DFT-r2SCAN run on ScRh₄PdGa₂ (P4/mmm) finished: mean Rh spin magnetic moment including the spin polarization it induces = 0.22 Bohr magnetons, mean Pd spin magnetic moment including the spin polarization it induces = 0.33 Bohr magnetons
DFT-r2SCAN run on ordered Na₀.₅Li₀.₅GdF₄ (Cmcm) finished: mean Gd spin magnetic moment including the spin polarization it induces = 7 Bohr magnetons
DFT-r2SCAN run on MnSbO₄ (Cmmm) finished: mean Mn spin magnetic moment including the spin polarization it induces = 3.94 Bohr magnetons
r2SCAN+rVV10 run on MnGaAlSe₄ (I4̄) finished: mean Mn spin magnetic moment including the spin polarization it induces = 5 Bohr magnetons
r2SCAN+U run on MnSnVF₆ (P3̄1c) finished: mean Mn spin magnetic moment including the spin polarization it induces = 5 Bohr magnetons, mean V spin magnetic moment including the spin polarization it induces = 3 Bohr magnetons
r2SCAN+U run on VH₂P₃O₁₀ (P2₁/c) finished: mean V spin magnetic moment including the spin polarization it induces = 2 Bohr magnetons
r2SCAN+U+rVV10 run on CsTl₂MnBr₅ (I4/mcm) finished: mean Mn spin magnetic moment including the spin polarization it induces = 5 Bohr magnetons
DFT-r2SCAN run on CrOBr₂ (Immm) finished: mean Cr spin magnetic moment including the spin polarization it induces = 2 Bohr magnetons
DFT-r2SCAN run on YZr₂Ti₂ (P4/mbm) (remark: With all its spins parallel, the crystal lies 8.9 meV per spin above this order in r2SCAN, which is far less than in the model. So its spins don't follow the model, and none of these values can be relied on) finished: mean Ti spin magnetic moment including the spin polarization it induces = 0.66 Bohr magnetons
r2SCAN+rVV10 run on Bi₄VTe₇ (P3̄m1) finished: mean V spin magnetic moment including the spin polarization it induces = 3 Bohr magnetons
DFT-r2SCAN run on Fe₂GaSi (P4/mmm) finished: mean Fe spin magnetic moment including the spin polarization it induces = 0.14 Bohr magnetons
DFT-r2SCAN run on Sr₈Cr₃RuO₁₆ (I422) finished: mean Ru spin magnetic moment including the spin polarization it induces = 2.58 Bohr magnetons
r2SCAN+U run on SrVMoO₆ (P1) finished: mean V spin magnetic moment including the spin polarization it induces = 1 Bohr magnetons
r2SCAN+U run on Ag₂FeSbO₆ (P2₁/c) finished: mean Ag spin magnetic moment including the spin polarization it induces = 1 Bohr magnetons, mean Fe spin magnetic moment including the spin polarization it induces = 5 Bohr magnetons
DFT-r2SCAN run on MoPd₁₂Ga₃ (P4/mmm) finished: mean Mo spin magnetic moment including the spin polarization it induces = 0.54 Bohr magnetons
DFT-r2SCAN run on Y₂CoC₄ (Ibam) finished: mean Co spin magnetic moment including the spin polarization it induces = 0.78 Bohr magnetons
DFT-r2SCAN run on CrRh (Pmma) finished: mean Cr spin magnetic moment including the spin polarization it induces = 2.59 Bohr magnetons
r2SCAN+U run on Ag₄CoF₇ (P1̄) finished: mean Co spin magnetic moment including the spin polarization it induces = 4 Bohr magnetons
r2SCAN+rVV10 run on Rb2GdYS4 (P-3m1) finished: mean Gd spin magnetic moment including the spin polarization it induces = 7 Bohr magnetons
r2SCAN+U+rVV10 run on Rb₂VBr₂Cl₄ (I4/mmm) finished: mean V spin magnetic moment including the spin polarization it induces = 1 Bohr magnetons
DFT-r2SCAN run on Ba₂MnP₂ (Ibam) finished: mean Mn spin magnetic moment including the spin polarization it induces = 4.73 Bohr magnetons
r2SCAN+U run on FeP₂O₇ (P1̄) (remark: Some of its fitted couplings may be false, so none of these values can be relied on) finished: mean Fe spin magnetic moment including the spin polarization it induces = 4 Bohr magnetons
r2SCAN+U run on CrPO4 (Pnma) (remark: Some of its fitted couplings may be false, so none of these values can be relied on) finished: mean Cr spin magnetic moment including the spin polarization it induces = 3 Bohr magnetons
r2SCAN+U run on Sr₂NiRhO₆ (Fm3̄m) finished: mean Ni spin magnetic moment including the spin polarization it induces = 2 Bohr magnetons, mean Rh spin magnetic moment including the spin polarization it induces = 3 Bohr magnetons